First-principles data

r²SCAN gives Sc$_3$Ru$_2$Ir (P$\bar{3}$m1) a density of states at the Fermi level with spin-orbit coupling of 0.48 per eV per atom and a SOC-corrected cohesive energy of 5.88 eV atom⁻¹.